{"compound": "fluorinated α-Al2O3(0001), with 15.3 F per nm²", "system": "ligand transfer F* + AlCl3 → Cl* + AlFCl2, which hands Cl to a top Al atom (originally bonded to 3 O and 3 F), 1.37 nm² cell", "method": "r2SCAN+rVV10", "remark": "a surface atom is also pulled from its site; the product has a lower form", "r(Cl–Al) for the newly formed bond, product [Å]": 2.05}
{"compound": "InGaZnO4 (amorphous, quench rate = 270 K/ps)", "system": "Zn atom (neighbours O at 1.80, 1.92 and 2.01 Å; nearest metal Ga at 3.08 Å; 2.19 Å from the defect) at an O vacancy holding one H (charge 0; as H on metal; the missing O was bonded to 2 In and 1 Ga; nearest metals In at 2.0 Å, Zn at 2.2 Å, Zn at 2.6 Å, Zn at 2.7 Å and Ga at 2.9 Å)", "method": "HSE06 on r2SCAN geometries", "remark": "not checked against measurements; a learned potential made the glass; it may ionize in a larger cell; the isotropic part lacks core polarization", "a_iso(⁶⁷Zn) [MHz]": -0.7, "principal ⁶⁷Zn hyperfine coupling constant of smallest magnitude [MHz]": -1.5, "⁶⁷Zn hyperfine coupling Ayy (intermediate-magnitude principal value) [MHz]": 2.4, "⁶⁷Zn HFC tensor principal value of greatest magnitude [MHz]": -3.2}
{"compound": "aluminum–scandium co-doped tetragonal ZrO2 (P42/nmc), on 6.25% and 6.25% of cation sites respectively, with 3.12% of O sites vacant as compensation", "system": "stress-free, one quasi-random Zr28Al2Sc2O62 cell", "method": "hybrid DFT (HSE06)", "remark": "the same calculation in r2SCAN+rVV10 missed its lab check; the tetragonal cell is distorted, and is tetragonal only on average", "mean static dielectric constant at fixed strain": 33.6, "smallest principal static relative permittivity, strain-clamped": 24.2, "middle eigenvalue of the static dielectric tensor at fixed strain": 33.5, "highest principal static k value at fixed strain": 42.9}
{"compound": "an isolated pair of neutral Rh and Xe atoms", "system": "lowest electronic state found, the interaction energy over the bare nuclei's repulsion", "method": "scalar-relativistic r2SCAN", "remark": "not checked against measurements", "Coulomb screening factor for atoms 0.8 Å apart": 0.0154, "Coulomb screening factor for atoms 0.9 Å apart": 0.0110, "Coulomb screening factor for atoms 1 Å apart": 0.00789, "Coulomb screening factor for atoms 1.1 Å apart": 0.00556, "Coulomb screening factor for atoms 1.2 Å apart": 0.00390, "Coulomb screening factor for atoms 1.3 Å apart": 0.00274}
{"compound": "dissociation of adsorbed CH into C* and H* on Ni(111)", "method": "harmonic transition-state theory on RPBE//rev-vdW-DF2", "log10 of the forward rate coefficient in s⁻¹ at 200 °C": -0.7, "log10 of the forward rate coefficient in s⁻¹ at 300 °C": 1.8, "log10 of the forward rate coefficient in s⁻¹ at 400 °C": 3.5, "lg(k_rev/s⁻¹) at 300 °C, site-normalised, unit coverages": 6.3}
{"compound": "reaction Al(C2H5)2(EtCp)* → Al(C2H5)2* + (EtCp)* on Al/Co-terminated CoAl(110)", "method": "optB88-vdW//rev-vdW-DF2", "remark": "this method puts whole depositions too far uphill", "reaction energy relative to isolated adsorbed species, without coadsorbate interactions [eV]": 0.08}
{"compound": "amorphous SiO2 with 4.1 OH per nm²", "system": "band of the Si-O stretch of OH bonded to Si (mixed with the motion of the slab's own bonds; bend of OH bonded to Si; the higher in wavenumber of 2 such; 3 modes per cell) at the reacting site after the step O-H* + O-MoCl4* → (O)2MoCl3* + HCl (earlier: MoCl5 binds at O-H and loses Cl as HCl), 1.5 nm² cell", "method": "r2SCAN+rVV10", "remark": "such values missed their lab check in r2SCAN+rVV10; one small patch, and a learned potential made the glass; the product may have lower forms", "intensity-weighted average harmonic wavenumber [cm^-1]": 979, "harmonic frequency with H replaced by D [cm^-1]": 924}
{"compound": "bare Ru(0001)", "system": "C atom (in CH2; bonded to 2 H, and to 3 Ru of the surface) of the adsorbed product of the step Me* → CH2* + H* (earlier: Me is adsorbed alone), coverage 0.99 per nm²", "method": "r2SCAN+rVV10", "remark": "the product may have lower forms", "d_min(C–H) [Å]": 1.10, "C-H bond length (max) [Å]": 1.22, "minimum C–Ru bond distance to the substrate [Å]": 2.06, "longest C–Ru bond length to the surface [Å]": 2.14, "Δz above the uppermost heavy atom of the adsorbate-free surface [Å]": 1.4}
{"compound": "Al(CH3CH(CH2)CH3)Cl(ads) on NiAl(110) (Al/Ni-terminated)", "method": "rev-vdW-DF2", "remark": "this method missed its lab check", "formation energy referenced to solid Al and gas-phase CH4, HCl and H2 [eV]": 0.02}
{"compound": "one Li atom on free-standing monolayer 1H-MoS2 with one S vacancy in the upper face", "method": "rev-vdW-DF2 on r2SCAN+rVV10 geometries", "remark": "the same calculation in r2SCAN+rVV10 missed its lab check", "depth of the deepest binding site below the free-atom energy (positive if bound) [eV]": 2.54, "ETS (through-sheet penetration, free atom = 0) [eV]": 2.51, "energy relative to an adatom on the pristine sheet at its deepest site [eV]": -0.81, "ETS for penetration vs. adatom on the pristine sheet [eV]": 4.24}
{"compound": "clean tungsten (110) surface", "system": "reaction [C4H11O3P]* + Ru(tmm)(CO)3 → [C4H11O3P]Ru(tmm)(CO)2* + CO (Ru(tmm)(CO)3 = tricarbonyl(trimethylenemethane)ruthenium) at a full inhibitor layer of butylphosphonic acid (bound by BuPO3H2 → PC4H10O3* + ½ H2; 5.4 per nm²), 1.48 nm² cell", "method": "optB88-vdW//r2SCAN+rVV10", "remark": "not checked against measurements; from a constrained structure, not a true saddle", "ETS − E(separated reactants) [eV]": 6.11, "transition-state energy relative to the adsorbed state [eV]": 6.71}
{"compound": "(100) HfF4 with one additional HfF4 unit", "system": "reaction Hf(CH3)* + 3 F* → HfF3(CH3)(g) at the added Hf atom (originally bonded to 6 F), 1.52 nm² cell", "method": "r2SCAN+rVV10", "remark": "not checked against measurements", "etch product desorption energy [eV]": 2.02}
{"compound": "Mo(110) with half a monolayer of O adsorbed at three-fold hollows in a (2×1) pattern", "system": "Mo atom (bonded to 6 C) of intact adsorbed Mo(CO)6, coverage 0.89 per nm²", "method": "RPBE ΔSCF on r2SCAN+rVV10 geometries", "remark": "not checked against measurements; at best metastable, as a reacted form is lower; less sure for a transition metal in a compound", "vacuum-referenced Mo 3d5/2 binding-energy shift from Mo bonded to 6 C in gas-phase molybdenum hexacarbonyl (using the adsorbate-free surface's work function) [eV]": -1.86}
{"compound": "antipolar orthorhombic (Pbca) HfO2 with Mg on 3.12% of the cation sites and compensating vacancies on 1.56% of the O sites", "system": "clamped to the polar phase's (111) plane at 0% biaxial strain, in its own lowest orientation, one quasi-random Hf31MgO63 cell", "method": "r2SCAN+rVV10", "remark": "not checked against measurements", "shortest edge length of the pseudo-cubic unit cell [Å]": 5.002, "bpc (apc ≤ bpc ≤ cpc) [Å]": 5.056, "largest pseudocubic lattice parameter [Å]": 5.224}
{"compound": "ion-pair dissociation of gaseous AgO into Ag⁺ and O⁻ by electron impact", "method": "PBE0-D3(BJ)//ωB97X-D3(BJ)", "remark": "not checked against measurements", "thermodynamic energy threshold E_thr at 0 K [eV]": 8.18}
{"compound": "EI fragmentation ZnH(SiH3) + e⁻ → [SiH3]⁺ + ZnH + 2e⁻ (gas phase)", "method": "ωB97M-V//ωB97X-D3(BJ)", "remark": "not checked against measurements", "thermodynamic energy threshold E_thr at 0 K [eV]": 10.96}
{"compound": "isolated neutral Sc–Hg atom pair", "system": "lowest electronic state found, head-on collision, by centre-of-mass energy", "method": "scalar-relativistic MP2", "remark": "not checked against measurements", "internuclear separation at closest approach for E = 1 eV [Å]": 2.405, "internuclear separation at closest approach for E = 3 eV [Å]": 2.102, "internuclear separation at closest approach for E = 10 eV [Å]": 1.747, "internuclear separation at closest approach for E = 30 eV [Å]": 1.439, "internuclear separation at closest approach for E = 100 eV [Å]": 1.129}
{"compound": "H_i in a-In-Zn-O (In:Zn = 5:1)", "system": "174-atom sample no. 3", "method": "HSE06 (relaxed in HSE06)", "remark": "a learned potential made the glass; the activation energy is too high, to judge by measurements; corrected for the glass's own relaxation", "migration energy for long-range transport measured from the global-minimum site, charge state +1 [eV]": 1.22}
{"compound": "zinc oxide", "system": "Au atom occupying a Zn lattice site, charge 0, spin 1/2, about Cs symmetry, nucleus: O with 4 Zn at 1.98 to 2.00 Å, 3.02 Å from the atom with the most spin", "method": "PBEsol on HSE06 geometries", "isotropic ¹⁷O hyperfine constant A_iso [MHz]": -26.5, "¹⁷O anisotropic hfi parameter (A∥ − a)/2 [MHz]": -5.25, "eQV_zz/h at the ¹⁷O nucleus [MHz]": 0.82, "N↑ − N↓ in the atom's Voronoi cell [electrons]": 0.038}
{"compound": "isolated Ir adatom on Co(0001) at an A step (square microfacet)", "method": "r2SCAN+rVV10", "remark": "this method missed its lab check on barriers", "diffusion barrier for hops on the terrace above the step [eV]": 0.035, "activation energy for adatom hopping along the foot of the step [eV]": 0.406, "activation energy for hopping down over the step edge, starting at the upper edge [eV]": 1.388, "Ehrlich–Schwoebel barrier for hopping (step-descent saddle energy minus terrace saddle energy) [eV]": 1.220, "step-down diffusion barrier via atomic exchange, relative to the upper-edge site [eV]": 0.116, "ΔEES for the exchange mechanism, ETS(descent) − ETS(terrace) [eV]": -0.052}
{"compound": "NiSi(010) (clean surface, Pnma indexing, b = shortest axis)", "system": "surface Ni atom (bonded to 4 Si, and to N of the adsorbate; 0.2 Å above the adsorbate-free surface's top heavy atom) beside intact adsorbed NF3, coverage 0.89 per nm²", "method": "r2SCAN ΔSCF on r2SCAN+rVV10 geometries", "remark": "its lab check passed, but had no case like this; the thin slab distorts; the surface is metastable, as it has a lower form; its calibration, in a metal, may not carry over; at best metastable, as a reacted form is lower", "BE(Ni 2p3/2) relative to the Fermi edge with single-line experimental calibration [eV]": 853.02}
{"compound": "orthorhombic Pd2Tl", "space_group": "Pnma, orthorhombic", "system": "r2SCAN structure, axes b < a < c", "method": "DFT (r2SCAN)", "areal ballistic conductance for transport normal to the (111) plane [×10¹⁵ S/m²]": 0.527}
{"compound": "gas-phase ion-pair formation e⁻ + SnHMe2 → SnHMe⁺ (rearranged) + CH3⁻ + e⁻", "method": "CCSD(T)//ωB97X-D3(BJ)", "remark": "not checked against measurements", "thermodynamic energy threshold E_thr at 0 K [eV]": 8.85}
{"compound": "*CH3CH(CH3)OH → *CH3C(CH3)OH + *H on Ir(111) predosed with fluorine to 11.6 atoms nm⁻²", "system": "1.03 nm² cell", "method": "rev-vdW-DF2", "remark": "this method missed its lab check on clean surfaces' barriers; the barrier may be too low, as DFT didn't follow the whole path", "activation energy from the adsorbed reactant [eV]": 0.60}